Calculated properties

DFT (r2SCAN) run on N dangling bond (backed by three Si) with added H near the interface of Si3N4 on Si(111), within non-crystalline Si3N4, 5.1 Å from interface no. 1 (remark: one site in one model; a lower structure may be missing; not checked against measurements) finished: binding energy (positive if bound) relative to interstitial H 5.4 Å into the amorphous Si3N4 (Fermi level at the VBM of Si) = 1.25 eV, binding energy (positive if bound) relative to interstitial H 5.4 Å into the amorphous Si3N4 (Fermi level at mid-gap of Si) = 1.25 eV, binding energy (positive if bound) relative to interstitial H 5.4 Å into the amorphous Si3N4 (Fermi level at the CBM of Si) = 1.01 eV